At the r2SCAN level, an extra Cl atom in amorphous Ru80P20 (mean over cells) (remark: not checked against measurements; a learned potential made the glass) shows a ZPVE correction to the permeation activation energy, Cl₂ gas reference of 0.03 eV.
At the r2SCAN level, an excess fluorine atom in a-Ru₃₇Ta₃₇N₂₆ (mean over cells) (remark: not checked against measurements; a learned potential made the glass) shows a ZPVE correction to the permeation activation energy, F₂ gas reference of 0.02 eV.
At the r2SCAN level, an extra Ar atom in amorphous Ta36Si14N50 (mean over cells) (remark: not checked against measurements; one hop may have a higher saddle; the chain of hops may not join up in DFT; leaves out a cell with no converged saddle; a learned potential made the glass) shows a zero-point correction to the activation energy of permeation (from Ar gas) of 0.04 eV.